tetragonal (P42/nmc) Hf0.5Zr0.5O2 with Sr on 3.12% of the cation sites and compensating vacancies on 1.56% of the O sites (clamped to the polar phase's (111) plane at -1% biaxial strain, in its own lowest orientation, one quasi-random Zr16Hf15SrO63 cell) was studied in r2SCAN+rVV10 (remark: the tetragonal cell is distorted, and is tetragonal only on average), where its CN_eff(Sr) equals 6.9, its mean interatomic distance from Sr to its bonded neighbors equals 2.452 Å, its CN_eff(Hf) equals 6.6, its mean interatomic distance from Hf to its bonded neighbors equals 2.127 Å, its CN_eff(Zr) equals 6.6 and its mean interatomic distance from Zr to its bonded neighbors equals 2.146 Å.

monoclinic (P21/c) ZrO2 with Sr on 6.25% of the cation sites and compensating vacancies on 3.12% of the O sites (clamped to the polar phase's (001) plane at 0% biaxial strain, in its own lowest orientation, one quasi-random Zr30Sr2O62 cell) was studied in r2SCAN+rVV10, where its CN_eff(Sr) equals 5.7, its mean interatomic distance from Sr to its bonded neighbors equals 2.392 Å, its CN_eff(Zr) equals 6.5, its mean interatomic distance from Zr to its bonded neighbors equals 2.135 Å, its CN_eff(O) equals 3.3 and its mean interatomic distance from O to its bonded neighbors equals 2.140 Å.

P42/nmc tetragonal ZrO2, Sr on 3.12% of cation sites, compensating O vacancies on 1.56% of O sites (clamped to the polar phase's (001) plane at 0% biaxial strain, in its own lowest orientation, one quasi-random Zr31SrO63 cell) was studied in r2SCAN+rVV10, where its CN_eff(Sr) equals 6.8, its mean interatomic distance from Sr to its bonded neighbors equals 2.446 Å, its CN_eff(Zr) equals 6.4, its mean interatomic distance from Zr to its bonded neighbors equals 2.144 Å, its CN_eff(O) equals 3.2 and its mean interatomic distance from O to its bonded neighbors equals 2.147 Å.

Within r2SCAN+rVV10, P42/nmc tetragonal HfO2, Sr on 6.25% of cation sites, compensating O vacancies on 3.12% of O sites (stress-free, one quasi-random Hf30Sr2O62 cell) (remark: the tetragonal cell is distorted, and is tetragonal only on average) is found to have a CN_eff(Sr) of 7.1, a mean interatomic distance from Sr to its bonded neighbors of 2.487 Å, a CN_eff(Hf) of 6.7, a mean interatomic distance from Hf to its bonded neighbors of 2.133 Å, a CN_eff(O) of 3.4 and a mean interatomic distance from O to its bonded neighbors of 2.139 Å.

perovskite SrTiO3 with 2 Y for Sr and 1 Sr vacancy in 4 formula units (lowest arrangement found, stress-free, space group Pm) was studied in r2SCAN+rVV10 (remark: not checked against measurements), where its CN_eff(Sr) equals 8.7, its Δr_max(Sr) from the ideal site equals 0.10 Å, its ⟨Ti–X⟩ bond length equals 1.939 Å, its shortest bond distance involving titanium equals 1.809 Å, its CN_eff(Ti) equals 5.5 and its Δr_max(Ti) from the ideal site equals 0.17 Å.

Within r2SCAN+rVV10, Sr-doped polar orthorhombic HfO2 (Pca2₁) with Sr on 3.12% of cation sites and charge-compensating vacancies on 1.56% of O sites ((111) film at -1% biaxial strain, one quasi-random Hf31SrO63 cell) is found to have a CN_eff(Sr) of 6.3, a mean interatomic distance from Sr to its bonded neighbors of 2.428 Å, a CN_eff(Hf) of 6.7, a mean interatomic distance from Hf to its bonded neighbors of 2.122 Å, a CN_eff(O) of 3.4 and a mean interatomic distance from O to its bonded neighbors of 2.123 Å.

Within r2SCAN+rVV10, perovskite SrHfO3 with 2 substitutional La_Sr and 1 V_Sr in 8 formula units (lowest arrangement found, stress-free, space group Pm) (remark: not checked against measurements) is found to have a CN_eff(Sr) of 8.1, a Δr_max(Sr) from the ideal site of 0.18 Å, a ⟨Hf–X⟩ bond length of 2.075 Å, a shortest bond distance involving hafnium of 2.030 Å, a CN_eff(Hf) of 6 and a Δr_max(Hf) from the ideal site of 0.06 Å.

Within r2SCAN+rVV10, (La, Ga) co-substituted perovskite SrTiO3 (2 La on Sr sites and 2 Ga on Ti sites per 8 formula units) (one quasi-random cell, stress-free, space group Amm2) (remark: not checked against measurements; its symmetry isn't settled) is found to have a CN_eff(Sr) of 11.0, a Δr_max(Sr) from the ideal site of 0.08 Å, a ⟨Ti–X⟩ bond length of 1.950 Å, a shortest bond distance involving titanium of 1.897 Å, a CN_eff(Ti) of 6 and a Δr_max(Ti) from the ideal site of 0.04 Å.

Within r2SCAN+rVV10, polar orthorhombic (Pca21) ZrO2 with Sr on 9.38% of the cation sites and compensating vacancies on 4.69% of the O sites (stress-free, one quasi-random Zr29Sr3O61 cell) is found to have a CN_eff(Sr) of 6.8, a mean interatomic distance from Sr to its bonded neighbors of 2.473 Å, a CN_eff(Zr) of 6.3, a mean interatomic distance from Zr to its bonded neighbors of 2.133 Å, a CN_eff(O) of 3.2 and a mean interatomic distance from O to its bonded neighbors of 2.142 Å.

monoclinic P21/c Hf0.75Zr0.25O2 with 6.25% cation-site Sr doping and 3.12% of O sites vacant for charge compensation (stress-free, one quasi-random Hf23Zr7Sr2O62 cell) was studied in r2SCAN+rVV10, where its CN_eff(Sr) equals 5.6, its mean interatomic distance from Sr to its bonded neighbors equals 2.409 Å, its CN_eff(Hf) equals 6.6, its mean interatomic distance from Hf to its bonded neighbors equals 2.124 Å, its CN_eff(Zr) equals 6.3 and its mean interatomic distance from Zr to its bonded neighbors equals 2.127 Å.

Sr-doped polar orthorhombic HfO2 (Pca2₁) with Sr on 6.25% of cation sites and charge-compensating vacancies on 3.12% of O sites ((001) film at 0% biaxial strain, one quasi-random Hf30Sr2O62 cell) was studied in r2SCAN+rVV10, where its CN_eff(Sr) equals 6.1, its mean interatomic distance from Sr to its bonded neighbors equals 2.447 Å, its CN_eff(Hf) equals 6.5, its mean interatomic distance from Hf to its bonded neighbors equals 2.124 Å, its CN_eff(O) equals 3.3 and its mean interatomic distance from O to its bonded neighbors equals 2.127 Å.

RP-phase Sr2TiO4 with 4 Pb_Sr per 4 f.u. (lowest arrangement found, stress-free, space group P21/m) was studied in r2SCAN+rVV10 (remark: not checked against measurements), where its CN_eff(Sr) equals 8.3, its Δr_max(Sr) from the ideal site equals 0.08 Å, its ⟨Ti–X⟩ bond length equals 1.940 Å, its shortest bond distance involving titanium equals 1.815 Å, its CN_eff(Ti) equals 5.4 and its Δr_max(Ti) from the ideal site equals 0.18 Å.